HISS run on interstitial hydrogen near the interface between amorphous Y2O3 and the underlying amorphous SiO2, d = 3.9 Å from interface 1 into a-SiO2, bonding: 1 O (q = +1), 1 Si (q = -1) (remark: one site in one model; its depth differs with its charge; the same calculation in HSE06 missed its lab check) finished: defect level (+1/-1) above EV of a-Y2O3 = 3.52 eV